| Crystal | System | Theory | Remark | Result |
|---|---|---|---|---|
| O vacancy with 2 of its neighboring O swapped for 2 N, near the a-Al2O3/a-InGaZn4O7 interface | at a depth of 0.1 Å in amorphous Al2O3 from interface 1 | HSE06 | one site in one model; a metastable level; the defect moves or rebonds away from this site; includes a wider rearrangement of the stack; this method missed its lab check | defect level (+3/+2) above EV of a-InGaZn4O7 1.99 eV; defect level (+1/0) above EV of a-InGaZn4O7 1.23 eV |
| Zn_Hf defect near the interface between amorphous HfO2 and the amorphous InGaZn4O7 beneath it | a-HfO2 side, 4.7 Å from interface 1, site with 7 O nearest neighbors | TASK | one site in one model; its depth differs with its charge; the same calculation in HSE06 missed its lab check | defect level (0/-2) above EV of a-InGaZn4O7 0.64 eV |